Formula & System & Functional & Remark & Short lattice constant of the pseudocubic cell [angstrom] & Median of the three pseudocubic lattice parameters [angstrom] & Longest pseudocubic lattice constant [angstrom] \\
\hline
tellurium-doped tetragonal-phase HfO$_2$ (P42/nmc), doping level 6.25% of cation sites & zero external stress, random alloy modelled by one Hf$_{30}$Te$_2$O$_{64}$ SQS & r2SCAN & not checked against measurements; the tetragonal cell is distorted, and is tetragonal only on average & 5.092 & 5.100 & 5.221 \\
monoclinic (P21/c) ZrO2 with Ce on 6.25% of the cation sites & clamped to the polar phase's (111) plane at +3% biaxial strain, in its own lowest orientation, one quasi-random Zr30Ce2O64 cell & r2SCAN+rVV10 & not checked against measurements & 5.027 & 5.181 & 5.385 \\
P21/c-phase HfO$_2$ with an uncompensated oxygen-vacancy concentration of 3.12% of oxygen sites & epitaxially constrained to the polar phase's -2% biaxially strained (001) plane, in its own most stable orientation, Hf$_{32}$O$_{62}$ cell & PBEsol & not checked against measurements & 4.914 & 5.123 & 5.332 \\
tetragonal (P42/nmc) HfO2 with Al on 6.25% of the cation sites and Ta on 6.25% of the cation sites & stress-free, one quasi-random Hf28Al2Ta2O64 cell & LDA & not checked against measurements; the tetragonal cell is distorted, and is tetragonal only on average & 4.984 & 5.015 & 5.147 \\
tetragonal (P42/nmc) HfO2 with Y on 6.25% of the cation sites and compensating vacancies on 1.56% of the O sites & clamped to the polar phase's (001) plane at 0% biaxial strain, in its own lowest orientation, one quasi-random Hf30Y2O63 cell & r2SCAN+rVV10 & not checked against measurements; the tetragonal cell is distorted, and is tetragonal only on average & 5.034 & 5.081 & 5.245 \\
monoclinic (P21/c) ZrO$_2$ with Y on 3.12% and Sc on 3.12% of cation sites and compensating vacancies on 1.56% of O sites & zero external stress, random alloy modelled by one Zr$_{30}$YScO$_{63}$ SQS & HSE06 & not checked against measurements & 5.164 & 5.204 & 5.323 \\
tetragonal (P42/nmc) Hf0.5Zr0.5O2 with Ce on 37.5% of the cation sites & stress-free, one quasi-random Ce12Hf10Zr10O64 cell & LDA & not checked against measurements; the tetragonal cell is distorted, and is tetragonal only on average & 5.157 & 5.173 & 5.176 \\
polar orthorhombic (Pca21) Hf$_{0.5}$Zr$_{0.5}$O$_2$ with Ca on 3.12% of the cation sites and compensating vacancies on 1.56% of the O sites & Zr$_{16}$Hf$_{15}$CaO$_{63}$ SQS supercell, one configuration, matched to the polar phase's (001) plane at +2% biaxial strain, own lowest-energy orientation & r2SCAN+rVV10 & not checked against measurements & 4.989 & 5.146 & 5.358 \\
P21/c monoclinic phase of Hf$_{0.5}$Zr$_{0.5}$O$_2$ with Sr dopants at 6.25% of cation sites and charge-neutralizing O vacancies at 3.12% of sites & Hf$_{15}$Zr$_{15}$Sr$_2$O$_{62}$ SQS supercell, one configuration, matched to the polar phase's (001) plane at -2% biaxial strain, own lowest-energy orientation & r2SCAN+rVV10 & not checked against measurements & 4.945 & 5.169 & 5.363 \\
polar orthorhombic (Pca21) Hf$_{0.5}$Zr$_{0.5}$O$_2$ with Mg on 3.12% of the cation sites and compensating vacancies on 1.56% of the O sites & Zr$_{16}$Hf$_{15}$MgO$_{63}$ SQS supercell, one configuration, matched to the polar phase's (001) plane at +2% biaxial strain, own lowest-energy orientation & PBEsol & not checked against measurements & 4.975 & 5.134 & 5.339 \\
Y,Si-codoped t-HfO$_2$ (P42/nmc) with 6.25% Y and 3.12% Si on the cation sublattice and 1.56% of O sites vacant for charge compensation & zero external stress, random alloy modelled by one Hf$_{29}$Y$_2$SiO$_{63}$ SQS & PBEsol & not checked against measurements & 5.065 & 5.065 & 5.132 \\
tetragonal P42/nmc ZrO$_2$ with Cr substituting 18.8% of the cation sites and charge-compensating vacancies on 4.69% of the O sites & zero external stress, random alloy modelled by one Zr$_{26}$Cr$_6$O$_{61}$ SQS & HSE06 & not checked against measurements; the tetragonal cell is distorted, and is tetragonal only on average & 5.039 & 5.076 & 5.105 \\
monoclinic (P21/c) ZrO$_2$ with Gd on 12.5% and Ti on 6.25% of cation sites and compensating vacancies on 3.12% of O sites & zero external stress, random alloy modelled by one Zr$_{26}$Gd$_4$Ti$_2$O$_{62}$ SQS & r2SCAN & not checked against measurements & 5.202 & 5.253 & 5.332 \\
monoclinic P21/c phase of HfO$_2$ with 3.12 cat.% Si and an uncompensated O-vacancy site fraction of 1.56% & zero external stress, random alloy modelled by one Hf$_{31}$SiO$_{63}$ SQS & LDA & not checked against measurements & 5.061 & 5.123 & 5.234 \\
cerium-doped tetragonal-phase Hf$_{0.5}$Zr$_{0.5}$O$_2$ (P42/nmc), doping level 6.25% of cation sites & Hf$_{15}$Zr$_{15}$Ce$_2$O$_{64}$ SQS supercell, one configuration, matched to the polar phase's (111) plane at +1% biaxial strain, own lowest-energy orientation & PBEsol & not checked against measurements & 5.093 & 5.098 & 5.215 \\
monoclinic (P21/c) HfO2 with Sn on 3.12% of the cation sites & stress-free, one quasi-random Hf31SnO64 cell & r2SCAN & not checked against measurements & 5.114 & 5.177 & 5.299 \\